DFT results

Ca3SnSe4 (space group P4/mmm) by DFT-r2SCAN => density 4.34 g/cm³, energy above competing phases 22 meV/atom, cohesive energy 4.29 eV/atom
Rh$_{4}$Sc$_{3}$Li (space group R$\bar{3}$m) by DFT-r2SCAN => net magnetic moment 0.0 μB per atom
Ru$_{4}$MgSc$_{3}$ (space group Im$\bar{3}$m), (321) surface plane by DFT-r2SCAN => surface energy 1.8 J/m²
orthorhombic Pr3RuGe2 (space group Pnma, no. 62) by r2SCAN+rVV10 => formation energy -0.7 eV per atom
Cr3Si-type V$_{3}$As by Meep, on r2SCAN => wire-grid extinction ratio at 193 nm 25.7 dB, wire-grid transmittance at 193 nm 28 %
V$_{4}$CrFe$_{3}$O$_{16}$ (space group C2) by r2SCAN+U => bulk modulus 151 GPa
Mg3ZnTe4 (space group I-42m) by HSEsol => formation energy -0.9 eV per atom
SrLa2Te4 (space group I-42d), (100) surface by r2SCAN+rVV10 (remark: may be polar) => surface energy 0.8 J/m²
rock-salt vanadium carbide by DFT-r2SCAN => root-mean-square Fermi velocity 5.02 10⁵ m/s
BiSn$_{2}$Ga (space group R3m) by DFT-r2SCAN => density 6.33 g/cm³, energy above competing phases 18 meV/atom, cohesive energy 2.91 eV/atom, states at Fermi level 0.05 per eV per atom
GaInAsP (space group R3m) by r2SCAN+rVV10 => density 5.02 g/cm³, energy above competing phases 88 meV/atom, cohesive energy 3.42 eV/atom
GaNi$_{3}$Sc$_{4}$ (space group R$\bar{3}$m) by DFT-r2SCAN => root-mean-square Fermi velocity 4.79 10⁵ m/s, plasma frequency along a 4.51 eV, plasma frequency along b 4.51 eV, plasma frequency along c 4.01 eV